First-principles data

Within DFT-r2SCAN, KGdPdO3 (001) (space group C2/m, monoclinic) is found to have a surface formation energy of 0.5 J/m2.
Within HSE06 with spin-orbit coupling where it matters, at 300 K, Sn2Sb2Te5 (space group P-3m1) is found to have a valence-band DOS effective mass md* from HSE06 of 1.02 mₑ.
Within the study of doping limits (r2SCAN, against HSE06's band edges), Na2BaSi2O6 (space group P21) is found to have an n-type pinning energy below the CBM of 0.99 eV and a lowest Fermi level attainable by p-type doping, referenced to the VBM of 1.22 eV.
PbAu3O6 (space group R-3, rhombohedral) was studied in DFT-r2SCAN (remark: the magnetic order is undecided), where its maximum local magnetic moment equals 0.12 μB, its volume magnetization μ0M equals 0.08 T and its magnetic energy difference ΔE = E_other − EFM (lowest-energy other order) equals 4 meV per magnetic atom.
KBO2 (01-12) (space group R-3c, rhombohedral) (atoms: as cut) was studied in r2SCAN+rVV10, where its E_vac − E_VBM (semilocal DFT) equals 4.20 eV and its CBM depth below vacuum (semi-local functional) equals -0.64 eV.
The (001) surface of Ge2Cl3F (space group P-1) was studied in band alignment in G0W0 (on r2SCAN's bands) (remark: edges about 0.4 eV deeper on a face of like energy), where its G0W0 ionization potential of the most stable surface equals 8.24 eV and its EA (G0W0, most stable surface) equals 2.76 eV.
Within DFT-r2SCAN, tetragonal Cr5Si3 is found to have a mean E_vac for a set of vacancies of 0.97 eV.
Within DFT-r2SCAN, La2Pd2Al (space group C2/c, monoclinic) is found to have a modulus of rigidity (G) of 25 GPa and a Young's modulus of 69 GPa.
CuHg2AlTe4 (space group Pmn2_1, orthorhombic) was studied in r2SCAN+rVV10, where its crystal density equals 6.79 g/cm³, its ΔE vs. competing phases equals 7 meV per atom and its cohesive energy Ec equals 2.68 eV per atom.
Fe2WO6 (space group Pbcn) was studied in r2SCAN+U+rVV10, where its bulk modulus B0 equals 211 GPa.
The (210) surface of Nb2Pt (space group P42/mnm) was studied in DFT-r2SCAN, where its surface formation energy equals 2.6 J/m2.
Within the study of a defect (r2SCAN+rVV10, against HSE06's band edges, with one trapped carrier's self-interaction removed), a silicon-on-tellurium substitution in ordered Cd0.875Zn0.125Te (space group F-43m, cubic) is found to have a ΔEf of the defect at midgap under optimal growth conditions for its formation of 2.36 eV and a defect formation energy at mid-gap on the lowest-energy site under the most favorable growth conditions of 2.24 eV.
Within DFT-r2SCAN, the (100) surface of rock-salt ZrN (space group Fm-3m) (remark: on (100), O next to Zr, H to N and Zr) is found to have a dissociation barrier of adsorbed H2O (r2SCAN) of 0.21 eV and an ETS for H2O dissociation in r2SCAN of -0.447 eV.
Within DFT-r2SCAN, Sr3GeO5 (space group I4cm) is found to have a self-trapped electron level depth of 2.65 eV, a self-trapping energy of the electron polaron of 0.48 eV and an energy gain from electron self-localization on a metal or metalloid atom of 0.48 eV.
CaBi2Se4 (space group R-3m) was studied in r2SCAN+rVV10, where its crystal density equals 6.49 g/cm³, its ΔE vs. competing phases equals 19 meV per atom and its cohesive energy Ec equals 3.55 eV per atom.
InAlO3 (space group P63/mmc) (ion: Cu, by: interstitial, directions: 1) was studied in a learned potential (on structures that it relaxed and DFT didn't), where its ML-potential diffusion barrier for interstitial copper along the most favourable path equals 0.30 eV.
Mn2FeAl3 (space group C2/m, monoclinic) was studied in DFT-r2SCAN, where its ΔEf equals -0.3 eV per atom.
Within DFT-r2SCAN, Ti5N4 (space group P-3m1, trigonal) is found to have a bulk modulus B0 of 252 GPa.
Within the study of a defect (r2SCAN, against HSE06's band edges), interstitial Na in BaCa6O(PO4)4 (space group R-3m) is found to have a ΔEf of the defect at midgap under optimal growth conditions for its formation of 1.29 eV and a ΔEf of the interstitial (EF at mid-gap, μ of the pure element) of 0.64 eV.
Within DFT-HSE06, CdC4HO4N3·2H2O (space group P2_1/c, monoclinic) is found to have a computed Eg (direct) of 5.45 eV.
CsK(ClO4)2 (space group P21/m) was studied in DFT-r2SCAN, where its ΔEf equals -0.7 eV per atom.
Ta6NbW3 (111) (space group P4/mmm, tetragonal) was studied in DFT-r2SCAN, where its surface formation energy equals 2.9 J/m2.
Within DFT-r2SCAN, Ta11InSi24 (space group C2, monoclinic) is found to have a cell volume per atom of 15 Å^3/atom.
Within r2SCAN+D4, 1T-IrTe2 is found to have a crystal density of 10.14 g/cm³ and an electronic DOS g(EF) of 0.57 per eV per atom. Experiment gives IrTe2 (P-3m1) a density of 10.3 g/cm³ (X-ray density).